Calculated properties

Task: estimate the r2SCAN+U result for Li<sub>3</sub>CrO<sub>4</sub> (P2<sub>1</sub>2<sub>1</sub>2<sub>1</sub>).
Answer: net moment 0.12 μB/atom